Computed values

Formula & Case & Method & Remark & Result \\
\hline
H₂O* → OH* + H* on Rh(211) at a MeCp precoverage of 1.7 nm⁻² & periodic surface cell of 1.78 square nanometres & rev-vdW-DF2 & not checked against measurements; the layer rearranges into a lower form than its reference; the layer has a lower arrangement that the search missed & reaction energy (each species adsorbed separately) -0.70 eV \\
dissociation of adsorbed CH₃CH₂I into adsorbed CH₃CHI and H on Cl-precovered Ir(111) (7.8 Cl atoms per nm²) & periodic surface cell of 1.03 square nanometres & optB88-vdW//rev-vdW-DF2 & not checked against measurements; the search may have missed a lower arrangement of the layer & reaction energy (each species adsorbed separately) 0.78 eV \\
HCO_ads → CH_ads + O_ads on aluminum-terminated NiAl(100) & - & rev-vdW-DF2 & not checked against measurements & reaction energy (each species adsorbed separately) -1.02 eV \\
Ru(101̄0) whose terrace holds 4.4 F atoms per nm² & etch step *RuO3 + *F → RuO3F(g) (the Ru is an adatom, and takes F from the terrace), in-plane supercell area: 0.92 nm2 & rev-vdW-DF2//r2SCAN+rVV10 & not checked against measurements; its electronic state is in doubt; r2SCAN+rVV10's magnetism here may be an artefact & reaction energy (to the adsorbed products, before desorption) -0.23 eV \\
Si(001)-2×1 slab with Ge as its top layer and no other adsorbates & reaction BCl* → B* + Cl* (decomposition of an adsorbed fragment; the group's Cl moves to a surface Ge atom that is two bonds from its site) bridging the two atoms of one dimer (Ge and Ge), computational cell spanning 2.36 nm^2 & r2SCAN+rVV10 & not checked against measurements; the reference surface isn't in its lowest form & reaction energy (to the product, at the best site found) 0.24 eV \\
reaction Co(tmeda)* → Co* + tmeda* on Co/Si-terminated CoSi2(110) & tmeda: tetramethylethylenediamine & r2SCAN+rVV10//rev-vdW-DF2 & this method puts whole depositions too far uphill & reaction energy (each species adsorbed separately) -0.50 eV \\
Mo(110) surface, no adsorbates or surface termination groups & reaction CoCp2 → Co(C5H5)* + C5H5* (dissociative adsorption), 1.12 nm² simulation cell & r2SCAN+rVV10 & not checked against measurements & reaction energy (from the separated reactants to the product) -5.03 eV \\
amorphous Si₄₀O₄₀N₁₈C₁₀H₁₄ cell representing SiOCN with 11 at.% H & reaction Si-O + HBr → Si-Br + H-O of one molecule with one Si-O bond, one bond chosen as representative, 1.62 Å long, coordination 3 O + 1 N at the attacked Si and 2 Si at the leaving O, angle at that O 120° & rev-vdW-DF2 on r2SCAN+rVV10 geometries & the same calculation in r2SCAN+rVV10 missed its lab check on reaction energies; the glass is a bond-switching model; the attacked bond doesn't fully break & reaction energy (from the free gas and the empty glass, negative if favourable) 1.55 eV \\
clean (001) surface of anatase TiO₂ & etch step ClF3(g) → ClF (near the surface, with no covalent bond to it) + 2 F (each on 1 Ti), with the surface's O-O formed, and Ti-O parted (ClF3 breaking its Cl-F bond), in-plane supercell area: 1.28 nm2 & ωB97M-V//r2SCAN+rVV10 & not checked against measurements; other bonds change too; the surface is metastable, as it has a lower form & reaction energy (from the separated reactants to the product) -3.57 eV \\
(110) surface of CuCl & ligand transfer Cl* + Sn(acac)2 → acac* + SnCl(acac), which hands acac to a top Cu atom (originally bonded to 3 Cl), in-plane supercell area: 1.60 nm2 & rev-vdW-DF2//r2SCAN+rVV10 & not checked against measurements; the product has a lower form; the whole slab distorted, so it may not be the real surface & reaction energy (from the separated reactants to the separated products) 0.86 eV; desorption energy of the gaseous product 1.21 eV \\
α-cristobalite SiO2(101) with 4.9 single silanols per nm² & reaction O-H* + ScCp3 → O-Sc(C5H5)2* + CpH (first ligand exchange), 1.63 nm² cell & HSE06-D3(BJ)//r2SCAN+rVV10 & not checked against measurements & reaction energy (from the separated reactants to the separated products) -1.21 eV; reaction energy (from the separated reactants to the separated products, at the best site found) -1.31 eV; reaction energy (from the separated reactants to the adsorbed products, before desorption) -1.76 eV; desorption energy of the gaseous product 0.54 eV \\
bond scission in Mo(NH₃)(PF₃)₂* to give Mo(NH₃)(PF₃)* and PF₃* on a β-Mo₂N(001) slab terminated by Mo and N atoms & - & RPBE//rev-vdW-DF2 & this method puts whole depositions too far uphill & reaction energy (each species adsorbed separately) 0.18 eV \\
AlClI_ads → AlI_ads + Cl_ads on aluminum-terminated Ni₂Al₃(101̄1) & - & rev-vdW-DF2 & this method puts whole depositions too far uphill & reaction energy (each species adsorbed separately) -0.41 eV \\
α-AlF₃(011̄2) with a single AlF₃ ad-unit & ligand transfer F* + Sn(acac)2 → acac* + SnF(acac), which hands acac to the added Al atom (originally bonded to 5 F), in-plane supercell area: 1.92 nm2 & r2SCAN+rVV10 & not checked against measurements; the product has a lower form & reaction energy (from the most strongly bound state found to the separated products) 2.75 eV \\
glassy ZnSnO₃ & reaction Sn-O + H2O → Sn-OH + H-O of one molecule with one Sn-O bond, reacting bond 2.29 Å, picked for a low product, attacked Sn CN(O) = 6, leaving O CN = 2 Zn + 2 Sn, angles to the bond 97°/102°/133° & r2SCAN+rVV10 & this method missed its lab check on reaction energies; a learned potential made the glass; other bonds change too; the search is unsure in glasses with a metal; the attacked bond doesn't fully break & reaction energy (from the free gas and the empty glass, negative if favourable) -0.42 eV \\
bond scission in adsorbed CH₂NH₂ yielding CHNH₂* + H* on the Ni/Si termination of NiSi(010) (Miller indices for b < a < c) & - & rev-vdW-DF2 & not checked against measurements & reaction energy (each species adsorbed separately) 0.30 eV \\
surface dissociation step Hf(NH₂)F₃* + * → Hf(NH)F₃* + H* on Hf/N-terminated HfN(100) & - & optB88-vdW//rev-vdW-DF2 & this method puts whole depositions too far uphill & reaction energy (each species adsorbed separately) -0.50 eV \\
elementary step Mo(OH)Cl₄* + * → MoCl₄* + OH* on Si-terminated Mo₅Si₃(110) & - & optB88-vdW//rev-vdW-DF2 & this method puts whole depositions too far uphill; a bond is so stretched that an adsorbate may be little more than its pieces & reaction energy (each species adsorbed separately) -0.48 eV \\
amorphous GeSe & reaction Ge-Se + NH3 → Ge-NH2 + H-Se of one molecule with one Ge-Se bond, at one 2.4 Å bond picked as typical, with the attacked Ge bonded to 2 Se and 2 Ge, and the leaving Se to 2 Ge at an angle of 96° to the bond & PBE0-D3(BJ) on r2SCAN+rVV10 geometries & the same calculation in r2SCAN+rVV10 missed its lab check on reaction energies; a learned potential made the glass; other bonds change too; the attacked bond doesn't fully break & reaction energy (from the free gas and the empty glass, negative if favourable) 1.39 eV \\
CH₃NH* → CH₃N* + H* step on the (101) face of Al/Cu-terminated θ-CuAl₂ & - & r2SCAN+rVV10//rev-vdW-DF2 & not checked against measurements & reaction energy (each species adsorbed separately) 0.10 eV \\
reaction Al(CH₃)₂* + ZrCl₄* → Al(CH₃)₂Cl* + ZrCl₃* on D0₂₃-structured ZrAl₃(110) with Al termination & - & RPBE//rev-vdW-DF2 & this method puts whole depositions too far uphill & reaction energy (each species adsorbed separately) 0.41 eV \\
the reaction TaBr* → Ta* + Br* on Al-terminated Al3Ta(110) precovered with 6.5 Al per nm² & 1.4 nm² cell & r2SCAN+rVV10//rev-vdW-DF2 & this method puts whole depositions too far uphill; an adsorbed state may be short-lived & reaction energy (each species adsorbed separately) 0.92 eV \\
H/Ge(111) at a coverage of one H on every top-layer Ge atom & etch step (*Ge)2GeH2 → the surface without it + GeH2(g) (GeH2 leaving; once the site has reacted with 1 H2), lateral cell size: 1.25 nm² & RPBE//r2SCAN+rVV10 & r2SCAN+rVV10 missed its lab check on desorption; includes the relief of any strain from the step before & reaction energy (to the separated products) 2.13 eV \\
clean GaAs(001)-c(4×4)β surface & reaction AsH2C(CH3)3(g) → AsHC(CH3)3* + H* (dissociative adsorption) at the two atoms of one dimer (bare As and bare As), mid-block dimer, 1.28 nm² periodic cell & HSE06-D3(BJ)//r2SCAN+rVV10 & not checked against measurements; other bonds change too & reaction energy (from the separated reactants to the product) 0.17 eV \\
glassy LaAlO₃ & reaction Al-O + HF → Al-F + H-O of one molecule with one Al-O bond, at one 1.76 Å bond selected for low product energy, attacked Al coordinated by 4 O, leaving O by 2 Al and 1 La, its other bonds at 95° and 121° to the breaking bond & PBE0-D3(BJ) on r2SCAN+rVV10 geometries & the same calculation in r2SCAN+rVV10 missed its lab check on reaction energies; a learned potential made the glass; other bonds change too; the search is unsure in glasses with a metal; the molecule falls apart with no barrier; the attacked bond doesn't fully break & reaction energy (from the free gas and the empty glass, negative if favourable) -2.09 eV \\
TiCl₄* + SiI₃* → TiCl₃* + SiClI₃* on the Si-terminated C49-TiSi₂(021) surface, Miller indices referred to axes a < c < b & - & rev-vdW-DF2 & this method puts whole depositions too far uphill; the surface itself rearranges; an adsorbate has partly split & reaction energy (each species adsorbed separately) 0.32 eV \\
reaction Cu(CF3C(O)CC(CF3)O)(vtms)* → Cu(vtms)* + CF3C(O)CC(CF3)O* on Al/Cu-terminated η2-CuAl(001) (axes b < c < a) & vtms: vinyltrimethylsilane, SiC5H12 & r2SCAN+rVV10//rev-vdW-DF2 & this method puts whole depositions too far uphill & reaction energy (each species adsorbed separately) -0.73 eV \\
step cyclo[C(CH₃)(SiH)CHCHCHCH]* → (C5H4CH3)* + SiH* on Si-terminated HfSi(210) (axes b < c < a) & - & r2SCAN+rVV10//rev-vdW-DF2 & not checked against measurements & reaction energy (each species adsorbed separately) -0.51 eV \\
(100)-oriented MgO with a clean surface & ligand transfer O* + BBr3 → O-BBr2* + Br*, which hands Br to a top Mg atom (originally bonded to 5 O), in-plane supercell area: 1.41 nm2 & r2SCAN+rVV10 & not checked against measurements; the ligand ends on another atom & reaction energy (from the separated reactants to the product) -1.70 eV \\
otherwise unpassivated GaN(101̄0) surface & reaction H* + H* → H2(g) (recombinative desorption) at two top atoms that face each other across a trough (Ga-H and N-H), 1.32 nm² simulation cell & RPBE//r2SCAN+rVV10 & not checked against measurements & reaction energy (to the separated products) 1.12 eV; reaction energy (to the adsorbed products, before desorption) 1.16 eV; desorption energy of the gaseous product -0.04 eV \\
otherwise unpassivated InN(101̄0) surface & reaction C2H5* + H* → C2H6(g) (recombinative desorption) at two bonded surface atoms (In-C2H5 and N-H), 1.61 nm² simulation cell & RPBE//r2SCAN+rVV10 & not checked against measurements & reaction energy (to the separated products) 0.96 eV; reaction energy (to the adsorbed products, before desorption) 1.15 eV; desorption energy of the gaseous product -0.19 eV \\
hydroxylated HfO₂(1̄11) of the monoclinic phase, with 2.3 terminal and 2.3 bridging OH groups per nm² & reaction O-H* + ZnMe2 → O-ZnMe* + CH4 (first ligand exchange), computational cell spanning 1.31 nm^2 & rev-vdW-DF2//r2SCAN+rVV10 & not checked against measurements; the reference surface relaxed to a lower form & reaction energy (from the separated reactants to the separated products) -1.23 eV; reaction energy (from the separated reactants to the adsorbed products, before desorption) -1.37 eV; desorption energy of the gaseous product 0.13 eV \\